Calculations on Ge_{Si} (6-fold site) in Al2 Fe3 Si3 in P-1 (sublattice concentration 1/12) with r²SCAN+rVV10 (remark: doubtful: it includes the strain energy of another functional's geometry) yield a substitution energy of 0.60 eV.

With AM05, we obtain for Ir_{Si} in Mn5Si3-type Y₅Si₃ (sublattice concentration 1/12) (remark: doubtful: it includes the strain energy of another functional's geometry) a substitution energy of 0.70 eV.

Calculations on W_{As} in silver arsenate in P-43n (sublattice concentration 1/4) with hybrid DFT (HSE06) yield a substitution energy of -2.10 eV.

Calculations on W_{Ta} in As2 Nb5 P4 Ta1 in P1 (sublattice concentration 1/4) with TM (remark: doubtful: it includes the strain energy of another functional's geometry) yield a substitution energy of 1.06 eV.

Calculations on Cu_{Ca} in ilmenite-type calcium stannate (sublattice concentration 1/8) with DFT-PBEsol yield a substitution energy of 6.61 eV.

Calculations on W_{Nb} in La3 Nb1 O7 in C222₁ (sublattice concentration 1/4) with r²SCAN+D3(BJ) yield a substitution energy of 2.88 eV.

With SOGGA, we obtain for Ta_{Cr} (14-fold site) in chromium in Pm-3n (sublattice concentration 1/32) (remark: doubtful: it includes the strain energy of another functional's geometry) a substitution energy of 0.61 eV.

Calculations on Cu_{Au} in Al1 Au2 Ti1 in Fm-3m (sublattice concentration 1/16) with hybrid DFT (HSE06) yield a substitution energy of 0.32 eV.